We ran transition-state theory on r²SCAN+rVV10 on the reaction Mo(PhEt)(PhEt·H)* + H2 → MoH(PhEt)(PhEt·H)* + H* (with that H on an atom that held the fragment) on β-Si3N4(0001) with 6.0 OH and 6.0 NH per nm², carrying the product of O-H* + Mo(PhEt)2 → O-Mo(PhEt)(PhEt·H)* (supercell area 1.50 nm², p_gas = 10 Pa) (remark: not checked against measurements; a by-product's leaving isn't counted; a lower path may exist; a product has no bond to the surface, and might desorb; other bonds change too; the product can fall back, so it assumes a further step that takes 1 s; the reference surface relaxed to a lower form; the slab has a lower form; the surface rearranged as it relaxed) and found that its log10 of the net rate per site in s⁻¹, ignoring competing reactions (150 °C) is -8.6, its log10 of the net rate per site in s⁻¹, ignoring competing reactions (250 °C) is -6.8, its log10 of the net rate per site in s⁻¹, ignoring competing reactions (350 °C) is -7.2 and its log10 of the net rate per site in s⁻¹, ignoring competing reactions (450 °C) is -7.7.
We ran transition-state theory on rev-vdW-DF2//r²SCAN+rVV10 on the reaction Ru(EtCp)(NC4H4) → Ru(EtCp)* + NC4H4* (Ru(EtCp)(NC4H4) = (ethylcyclopentadienyl)(pyrrolyl)ruthenium) at a full inhibitor layer of butanethiol (bound by BuSH → C4H9S* + ½ H2; 5.6 per nm²) on clean TiN(100) (supercell area 1.78 nm², p_gas = 10 Pa) (remark: not checked against measurements; from a constrained structure, not a true saddle; its electronic state is in doubt; the final products' energy is unknown; the inhibitors move aside, over an unknown barrier; the reference layer relaxed to a lower form; with estimated vibrations) and found that its log10 of the net rate per site in s⁻¹, ignoring competing reactions (150 °C) is -82.0, its log10 of the net rate per site in s⁻¹, ignoring competing reactions (250 °C) is -66.6 and its log10 of the net rate per site in s⁻¹, ignoring competing reactions (350 °C) is -56.1.
When the reaction [C8H20NSi]* + HfCp(NMe2)3 → NMe2* + [C8H20NSi]Hf(C5H5)(NMe2)2* (HfCp(NMe2)3 = (cyclopentadienyl)tris(dimethylamido)hafnium) at a full inhibitor layer of butyl(dimethylamino)dimethylsilane (bound by SiMe2(nBu)(NMe2) → SiC8H20N* + ½ H2; 1.9 per nm²) on clean Ru(0001) surface (supercell area 1.57 nm², p_gas = 10 Pa) is calculated with transition-state theory on optB88-vdW//r²SCAN+rVV10 (remark: not checked against measurements; from a constrained structure, not a true saddle; the final products' energy is unknown; with estimated vibrations), the log10 of the net rate per site in s⁻¹, ignoring competing reactions (150 °C) is -28.0, the log10 of the net rate per site in s⁻¹, ignoring competing reactions (250 °C) is -24.0 and the log10 of the net rate per site in s⁻¹, ignoring competing reactions (350 °C) is -21.2.
We ran transition-state theory on optB88-vdW//r²SCAN+rVV10 on the reaction Ru(tmm)(CO)3 → C7H5O3Ru* + H* (by C-H scission; Ru(tmm)(CO)3 = tricarbonyl(trimethylenemethane)ruthenium) at a full inhibitor layer of aniline (bound by aniline → C6H6N* + ½ H2; 3.4 per nm²), less one molecule per cell, on bare WC(0001), ending in W (0.88 nm² cell, gas at 10 Pa) (remark: not checked against measurements; the layer has a lower form; with estimated vibrations) and found that its log10 of the net rate per site in s⁻¹, ignoring competing reactions (150 °C) is 4.2, its log10 of the net rate per site in s⁻¹, ignoring competing reactions (250 °C) is 4.2 and its log10 of the net rate per site in s⁻¹, ignoring competing reactions (350 °C) is 4.1.
We ran transition-state theory on rev-vdW-DF2//r²SCAN+rVV10 on the reaction Si(nPr)(OMe)3 → Si(nPr)(OMe)2* + OMe* (Si(nPr)(OMe)3 = trimethoxy(propyl)silane) on wurtzite CoO(0001) with 5.7 bridging OH per nm² (a model of native cobalt oxide) (supercell area 1.40 nm², p_gas = 10 Pa) (remark: this method missed its lab check on sticking probabilities; a higher saddle may lie on the way; a lower path may exist; includes a rearrangement of the surface; the product can fall back, so it assumes a further step that takes 1 s; this method nearly closes the oxide's gap; with estimated vibrations) and found that its log10 of the net rate per site in s⁻¹, ignoring competing reactions (150 °C) is 0.0, its log10 of the net rate per site in s⁻¹, ignoring competing reactions (250 °C) is -1.5, its log10 of the net rate per site in s⁻¹, ignoring competing reactions (350 °C) is -4.1 and its log10 of the net rate per site in s⁻¹, ignoring competing reactions (450 °C) is -6.1.
When the reaction O-H* + Cu(hfac)2 → O-Cu(hfac)* + Hhfac (Cu(hfac)2 = bis(hexafluoroacetylacetonato)copper) on methylated amorphous SiO₂ with 2.8 Si-CH₃/nm² and 1.4 OH/nm² (model of SiOCH) (supercell area 2.90 nm², p_gas = 10 Pa) is calculated with transition-state theory on HSE06-D3(BJ)//r²SCAN+rVV10 (remark: r2SCAN+rVV10 missed its lab check on sticking probabilities; one patch of a glass that a learned potential made; the slab may have a lower form), the log10 of the net rate per site in s⁻¹, ignoring competing reactions (150 °C) is -3.9, the log10 of the net rate per site in s⁻¹, ignoring competing reactions (250 °C) is -3.6, the log10 of the net rate per site in s⁻¹, ignoring competing reactions (350 °C) is -3.4 and the log10 of the net rate per site in s⁻¹, ignoring competing reactions (450 °C) is -3.2.
When the reaction Hf(NMe2)4 → HfC8H24N4(H)* (in which the surface's O-H bond parts, with what it took from the surface in brackets; Hf(NMe2)4 = tetrakis(dimethylamido)hafnium) at a full inhibitor layer of phenylphosphonic acid (bound by PhPO3H2 + OH* → PC6H5O3* + H* + H2O; 3.3 per nm²) on a-HfO₂ with a surface OH coverage of 6.7 per nm² (supercell area 1.19 nm², p_gas = 10 Pa) is calculated with transition-state theory on HSE06-D3(BJ)//r²SCAN+rVV10 (remark: not checked against measurements; one patch of a glass that a learned potential made; the product can fall back, so it assumes a further step that takes 1 s; with estimated vibrations), the log10 of the net rate per site in s⁻¹, ignoring competing reactions (150 °C) is -17.8, the log10 of the net rate per site in s⁻¹, ignoring competing reactions (250 °C) is -18.4 and the log10 of the net rate per site in s⁻¹, ignoring competing reactions (350 °C) is -18.8.
When the reaction [C4H10O3P]H* + MoF6 → [C4H10O3P]MoF5* + HF at a full inhibitor layer of butylphosphonic acid (bound by BuPO3H2 → PC4H10O3* + ½ H2; 5.4 per nm²) on clean W(110) surface (supercell area 1.48 nm², p_gas = 10 Pa) is calculated with transition-state theory on optB88-vdW//r²SCAN+rVV10 (remark: not checked against measurements; an unconfirmed saddle; each molecule is taken to wait as the bound ion; its electronic state is in doubt; the adsorbed precursor is ionized, so this holds only at about one per cell; the separated products may be too high; with estimated vibrations), the log10 of the net rate per site in s⁻¹, ignoring competing reactions (250 °C) is 1.5, the log10 of the net rate per site in s⁻¹, ignoring competing reactions (400 °C) is 3.7 and the log10 of the net rate per site in s⁻¹, ignoring competing reactions (550 °C) is 4.1.
We ran transition-state theory on optB88-vdW//r²SCAN+rVV10 on the reaction C3H4F3S* → C3H4F3* + S* at a full inhibitor layer of CF3C2H4SH (bound by CF3C2H4SH → C3H4SF3* + ½ H2; 6.1 per nm²) on bare Cu(111) (1.48 nm² cell) (remark: r2SCAN+rVV10 missed its lab check on layers' densities and losses; a structure isn't fully relaxed; the product can fall back, so it assumes a further step that takes 1 s; the products may lie far above their lowest places; with estimated vibrations) and found that its log10 of the net rate per site in s⁻¹, ignoring competing reactions (150 °C) is -13.7, its log10 of the net rate per site in s⁻¹, ignoring competing reactions (250 °C) is -11.1, its log10 of the net rate per site in s⁻¹, ignoring competing reactions (350 °C) is -9.4 and its log10 of the net rate per site in s⁻¹, ignoring competing reactions (450 °C) is -8.2.
When the reaction Ge-H* + Si3H8 → Ge-SiH(SiH3)2* + H2 on Si₀.₅Ge₀.₅(100)(2×1) at 1 ML H coverage (one H on each dimer atom) (supercell area 1.22 nm², p_gas = 10 Pa) is calculated with transition-state theory on HSE06-D3(BJ)//r²SCAN+rVV10 (remark: r2SCAN+rVV10 missed its lab check on sticking probabilities; one random arrangement of the alloy), the log10 of the net rate per site in s⁻¹, ignoring competing reactions (150 °C) is -14.9, the log10 of the net rate per site in s⁻¹, ignoring competing reactions (250 °C) is -12.1, the log10 of the net rate per site in s⁻¹, ignoring competing reactions (350 °C) is -10.2 and the log10 of the net rate per site in s⁻¹, ignoring competing reactions (450 °C) is -8.7.
We ran transition-state theory on r²SCAN+rVV10 on the reaction Mo(NtBu)2(NMe2)* + H2 → MoH(NtBu)(NHtBu)(NMe2)* (with further changes of bonds) on a-TiO₂ with chemisorbed Mo(NtBu)2(NMe2) (OH: 4.1 nm⁻², bound through O, formed from Mo(NtBu)2(NMe2)2 + O-H* with HNMe2 released) (supercell area 1.46 nm², p_gas = 10 Pa) (remark: not checked against measurements; one patch of a glass that a learned potential made; other bonds change too; the precursor's own reaction is doubtful; the product can fall back, so it assumes a further step that takes 1 s; with estimated vibrations) and found that its log10 of the net rate per site in s⁻¹, ignoring competing reactions (150 °C) is -3.3, its log10 of the net rate per site in s⁻¹, ignoring competing reactions (250 °C) is -3.2, its log10 of the net rate per site in s⁻¹, ignoring competing reactions (350 °C) is -4.6 and its log10 of the net rate per site in s⁻¹, ignoring competing reactions (450 °C) is -5.6.
We ran transition-state theory on HSE06-D3(BJ)//r²SCAN+rVV10 on the reaction Si-H* + MoCl5 → Si-Cl* + MoHCl4 on NH₂/H-terminated Si(100)-(2×1) (one of each per dimer, all NH₂ on the same side of the dimer row) (supercell area 1.18 nm², p_gas = 10 Pa) (remark: r2SCAN+rVV10 missed its lab check on sticking probabilities; includes a rearrangement of the surface; its electronic state is in doubt; the adsorbed molecule has a nearly broken bond; with estimated vibrations) and found that its log10 of the net rate per site in s⁻¹, ignoring competing reactions (150 °C) is -14.6, its log10 of the net rate per site in s⁻¹, ignoring competing reactions (250 °C) is -9.6, its log10 of the net rate per site in s⁻¹, ignoring competing reactions (350 °C) is -6.2 and its log10 of the net rate per site in s⁻¹, ignoring competing reactions (450 °C) is -3.7.
When the reaction Hf(NMe2)4 → C8H23HfN4* + H* (by C-H scission; Hf(NMe2)4 = tetrakis(dimethylamido)hafnium) at a full inhibitor layer of 3-hexyne (bound by hexyne → C6H9* + H*; 2.6 per nm²), less one molecule per cell, on clean C54-TiSi₂(001) (supercell area 1.57 nm², p_gas = 10 Pa) is calculated with transition-state theory on optB88-vdW//r²SCAN+rVV10 (remark: not checked against measurements; assumes that the H is carried off; from a constrained structure, not a true saddle; the slab has a lower form; with estimated vibrations), the log10 of the net rate per site in s⁻¹, ignoring competing reactions (250 °C) is 0.3 and the log10 of the net rate per site in s⁻¹, ignoring competing reactions (350 °C) is -0.9.
We ran transition-state theory on HSE06-D3(BJ)//r²SCAN+rVV10 on the reaction C2H3O2* + H2O → AcOH + OH* at a full inhibitor layer of acetic acid (bound by AcOH + OH* → C2H3O2* + H2O; 4.1 per nm²) on amorphous MoO3 with 4.1 OH per nm² (a model of molybdenum's native oxide) (1.46 nm² cell, gas at 10 Pa) (remark: r2SCAN+rVV10 missed its lab check on layers' densities and losses; an upper limit; from a constrained structure, not a true saddle; one patch of a glass that a learned potential made; the loss may only thin the layer; with estimated vibrations) and found that its log10 of the net rate per site in s⁻¹, ignoring competing reactions (150 °C) is 0.1, its log10 of the net rate per site in s⁻¹, ignoring competing reactions (250 °C) is 0.7, its log10 of the net rate per site in s⁻¹, ignoring competing reactions (350 °C) is 1.1 and its log10 of the net rate per site in s⁻¹, ignoring competing reactions (450 °C) is 1.5.
We ran transition-state theory on r²SCAN+rVV10 on the reaction O-[C4H12NSi]* + MoCl5 → O-MoCl4* + [C4H12NSi]Cl at a full inhibitor layer of bis(dimethylamino)dimethylsilane (bound by SiMe2(NMe2)2 + H* → SiC4H12N* + C2H7N; 1.8 per nm²) on a-Al₂O₃ with a surface OH coverage of 7.2 per nm² (supercell area 1.11 nm², p_gas = 10 Pa) (remark: not checked against measurements; an unconfirmed saddle; one patch of a glass that a learned potential made; other bonds change too; the slab has a lower form; with estimated vibrations) and found that its log10 of the net rate per site in s⁻¹, ignoring competing reactions (250 °C) is -5.3, its log10 of the net rate per site in s⁻¹, ignoring competing reactions (400 °C) is -4.4 and its log10 of the net rate per site in s⁻¹, ignoring competing reactions (550 °C) is -3.8.
We ran transition-state theory on ωB97M-V//r²SCAN+rVV10 on the reaction Mo(CO)2(NO)* + H2 → Mo(CO)(NO)(H2)* + CO (with further changes of bonds, with the co-reactant's H-H bond parted) on hydroxylated monoclinic ZrO2(-111), with 4.5 bridging OH per nm², carrying the product of O-H* + Mo(MeCp)(CO)2(NO) → O-Mo(CO)2(NO)* + MeCpH (supercell area 1.33 nm², p_gas = 10 Pa) (remark: not checked against measurements; other bonds change too; the reference surface relaxed to a lower form) and found that its log10 of the net rate per site in s⁻¹, ignoring competing reactions (150 °C) is -5.2, its log10 of the net rate per site in s⁻¹, ignoring competing reactions (250 °C) is -3.6, its log10 of the net rate per site in s⁻¹, ignoring competing reactions (350 °C) is -2.5 and its log10 of the net rate per site in s⁻¹, ignoring competing reactions (450 °C) is -1.8.
We ran transition-state theory on r²SCAN+rVV10 on the reaction C8H17S* → C8H17* + S* at a full inhibitor layer of 1-octanethiol (bound by OctSH → C8H17S* + ½ H2; 5.9 per nm²) on bare Mo(110) (1.54 nm² cell) (remark: this method missed its lab check on layers' densities and losses; the product can fall back, so it assumes a further step that takes 1 s; the products may lie far above their lowest places; with estimated vibrations) and found that its log10 of the net rate per site in s⁻¹, ignoring competing reactions (150 °C) is -2.1, its log10 of the net rate per site in s⁻¹, ignoring competing reactions (250 °C) is -1.7, its log10 of the net rate per site in s⁻¹, ignoring competing reactions (350 °C) is -1.4 and its log10 of the net rate per site in s⁻¹, ignoring competing reactions (450 °C) is -1.3.
When the reaction RuCp2 → Ru(C5H5)* + C5H5* (RuCp2 = bis(cyclopentadienyl)ruthenium) on clean Co(0001) surface (supercell area 0.84 nm², p_gas = 10 Pa) is calculated with transition-state theory on optB88-vdW//r²SCAN+rVV10 (remark: r2SCAN+rVV10 missed its lab check on sticking probabilities; a higher saddle may lie on the way; crowded by its periodic images; the adsorbed molecule has a nearly broken bond; the product can fall back, so it assumes a further step that takes 1 s), the log10 of the net rate per site in s⁻¹, ignoring competing reactions (150 °C) is 2.7, the log10 of the net rate per site in s⁻¹, ignoring competing reactions (250 °C) is 3.9, the log10 of the net rate per site in s⁻¹, ignoring competing reactions (350 °C) is 3.7 and the log10 of the net rate per site in s⁻¹, ignoring competing reactions (450 °C) is 2.1.
We ran transition-state theory on rev-vdW-DF2//r²SCAN+rVV10 on the reaction O-[C3H9Si]* + MoO2Cl2 → O-MoOCl2(O[C3H9Si])* at a full inhibitor layer of (dimethylamino)trimethylsilane (bound by SiMe3(NMe2) + H* → SiC3H9* + C2H7N; 2.8 per nm²) on hydroxylated w-ZnO(0001) with 5.6 bridging OH nm⁻² (supercell area 1.44 nm², p_gas = 10 Pa) (remark: not checked against measurements; from a constrained structure, not a true saddle; other bonds change too; the polar slab has an unscreened field; the top may be a constrained point on the way into the layer; with estimated vibrations) and found that its log10 of the net rate per site in s⁻¹, ignoring competing reactions (250 °C) is -12.3, its log10 of the net rate per site in s⁻¹, ignoring competing reactions (400 °C) is -9.9 and its log10 of the net rate per site in s⁻¹, ignoring competing reactions (550 °C) is -8.4.
We ran transition-state theory on r²SCAN+rVV10 on the reaction O-H* + Hf(NMe2)4 → O-Hf(NMe2)3* + HNMe2 (Hf(NMe2)4 = tetrakis(dimethylamido)hafnium) at a full inhibitor layer of butanethiol (bound by BuSH + OH* → C4H9S* + H2O; 5.8 per nm²), less one molecule per cell, on hydroxylated h-La₂O₃(0001) with 10.0 OH nm⁻² (supercell area 1.20 nm², p_gas = 10 Pa) (remark: not checked against measurements; from a constrained structure, not a true saddle; the final products' energy is unknown; the slab has a lower form; the surface has many forms, and lower ones may exist; with estimated vibrations) and found that its log10 of the net rate per site in s⁻¹, ignoring competing reactions (150 °C) is -58.2, its log10 of the net rate per site in s⁻¹, ignoring competing reactions (250 °C) is -48.6 and its log10 of the net rate per site in s⁻¹, ignoring competing reactions (350 °C) is -42.1.